{"compound": "zincblende gallium arsenide", "space_group": "F4̄3m", "system": "As(Ga)–C(As) complex, +1 charge state, C_3v configuration", "method": "HSE06 at r²SCAN's lattice", "d(C–As) at the defect (64-atom host supercell, 1 k-point) [Å]": 2.020}